Computed values

r2SCAN run on V2AlC (space group P63/mmc), sodium replacing aluminum finished: magnetic moment of Na = 0 μB, relaxation volume = 6.6 Å³, shortest Na-V distance = 2.78 Å, shortest Na-Al distance = 2.89 Å